Within DFT (PBEsol), a substitutional nitrogen impurity at the sulfur site in Sc$_{6}$As$_{3}$PS$_{2}$ [P$\bar{1}$] (site fraction 1/6) is found to have a D(E) averaged from about 0.4 eV below to about 0.4 eV above E$_{F}$ of 0.278 states/eV per atom.
Within r2SCAN meta-GGA, Ti$_{4}$BaS$_{8}$ [R$\bar{3}$m] is found to have a D(E) averaged from about 0.4 eV below to about 0.4 eV above E$_{F}$ of 0.535 states/eV per atom.